CdMgGe2As4 (space group I-4), temperature: 900, bands: hse06, carriers: electrons, doping: 19 by perturbation theory (r²SCAN) → electronic permittivity, as AMSET was given it 11.8